Simulation summary

| formula | space group | system | method | remark | result |
|---|---|---|---|---|---|
| P + Ni system (two neutral atoms in free space) | - | lowest-energy state found, with respect to the isolated atoms | scalar-relativistic MP2 | not checked against measurements | interatomic potential energy U(r) at r = 0.5 Å 813.3 eV; interatomic potential energy U(r) at r = 0.6 Å 470.4 eV; interatomic potential energy U(r) at r = 0.7 Å 270.3 eV; interatomic potential energy U(r) at r = 0.8 Å 151.6 eV; interatomic potential energy U(r) at r = 0.9 Å 86.72 eV; interatomic potential energy U(r) at r = 1 Å 50.83 eV |
| the reaction Al(C2H5)(EtCp)* → Al(EtCp)* + C2H5* on Al/Co-terminated CoAl(110) | - | - | harmonic transition-state theory on r2SCAN+rVV10//rev-vdW-DF2 | the same calculation in rev-vdW-DF2 missed its lab check on barriers; the slab's lower magnetic state isn't used | log10 of the reverse rate constant in s⁻¹ at 300 °C, per site at unit coverages 2.5 |
| dimer-reconstructed Si(100)-(2×1) surface with each dimer atom capped by one F | - | etch step (*Ge)2SiF2 + HF(g) → (*Ge)SiF3 + *GeH (HF breaking the Si-Ge back bond; once the site has reacted with 1 F2; Ge in place of two of the site's Si neighbours), 1.18 nm² surface cell | HSE06-D3(BJ)//r2SCAN+rVV10 | r2SCAN+rVV10 missed its lab check on barriers | activation energy from the adsorbed state 1.45 eV; energy of the transition state relative to the isolated reactants 1.20 eV; barrier height for the reverse reaction 2.11 eV; overall barrier (largest rise from any state to a later one) 1.45 eV |
| oxygen interstitial in low-density a-InGaZnO₄ with a density of 5.53 g cm⁻³ | - | - | HSE06 (relaxed in HSE06) | a learned potential made the glass; not checked against measurements, and a related check on crystals missed | σ[ε(0/-2)], site-to-site 0.26 eV; σ[ε(0/-1)], site-to-site 0.43 eV; σ[ε(-1/-2)], site-to-site 0.25 eV; standard deviation σ of the site-resolved (0/-2) charge-state transition levels referenced to the valence-band maximum 0.33 eV; standard deviation σ of the site-resolved (0/-1) charge-state transition levels referenced to the valence-band maximum 0.48 eV; standard deviation σ of the site-resolved (-1/-2) charge-state transition levels referenced to the valence-band maximum 0.33 eV |
| c-[C(C(C)(CH₃))CHCHC(CH)CHCH]* + O* → c-[C(C(C)(CH₃))CHCHC(C)CHCH]* + OH* on Ru(10-11) | - | - | rev-vdW-DF2 | not checked against measurements | reaction energy relative to isolated adsorbed species, without coadsorbate interactions 0.39 eV |
| the gas-phase reaction Ru(C6H6) + Si(OH)4 → RuH(OSi(OH)3)(C6H6) | - | second reactant: a molecular model of a silanol, in a model with no Si-H; surface modeled: silica | ωB97X-D3(BJ) (ωB97X-V for some structures) | another of the model's groups binds in the highest saddle, which may lie too low | Δ‡S at 298 K and 1 bar (triplet path, vs. separated reactants) -150.6 J/(mol K); zero-point correction to the triplet barrier height measured from the separated reactants -7.9 kJ mol⁻¹ |
| (101) surface of α-cristobalite SiO₂ with 4.9 Q³ silanols/nm² | - | loss peak (mostly the O-H stretch of weakly hydrogen-bonded OH bonded to Si) in the infrared difference spectrum (after less before, reacting groups only, field normal to the surface, 20 cm-1 line width) of the step O-H* + Hf(NEtMe)4 → O-Hf(NEtMe)3* + HNEtMe, cell area 1.6 nm² | r2SCAN+rVV10 | not checked against measurements; the product may have lower forms | IR band strength lost per cell, taken as that of one line with the same peak amplitude 18 km/mol |
| amorphous In-Ga-O with In:Ga = 3:1 | - | In atom (bonded to 6 O; 2.78 Å from the defect) at an O vacancy holding one H (charge +1; as H on metal; the missing O was bonded to 3 In and 1 Ga; nearest metals Ga at 1.8 Å, In at 2.3 Å, In at 2.4 Å, In at 2.8 Å and In at 3.7 Å) | DFT (r2SCAN) | such values missed their lab check, which had only other elements; a learned potential made the glass | QCC C_Q for In-115 -349 MHz; electric field gradient asymmetry parameter 0.86 |
| gas-phase dissociative ionization e⁻ + GaCl(NMe2)2 → GaCl(NMe2) + NMe2⁺ + 2 e⁻ | - | - | B2GP-PLYP-D3(BJ)//ωB97X-D3(BJ) | not checked against measurements; a ground state's spin is unsure; the ion is taken intact, though it has a lower isomer | thermochemical reaction threshold ΔE(0 K) 11.97 eV |
| wz-GaN:Sr,Hf with 12.5% Sr and 12.5% Hf as percentages of all cation sites | - | fully relaxed Ga₃₆Sr₆Hf₆N₄₈ supercell, one special quasi-random structure | DFT (LDA) | not checked against measurements | c-axis longitudinal acoustic velocity with piezoelectric stiffening 6.36 km/s |
| O-vacancy defect in a-In-Ga-Zn-O of metal composition In:Ga:Zn = 1:3:2 (atomic) | - | 168-atom cell, configuration 4, Fermi energy at the conduction band edge, ½O₂ reference | HISS | a learned potential made the glass; not checked against measurements; corrected for the glass's own relaxation | E_form (q = +2, most stable site) 3.33 eV; E_form (q = 0, most stable site) 2.48 eV |
| HfZrO4 | Pc | Co on Hf's site, net spin 4 μB at charge -1 and 3 μB at charge -2 | hybrid DFT (HSE06) | such values missed their lab check | emission linewidth at 0 K for electron capture by the -1 charge state 0.57 eV |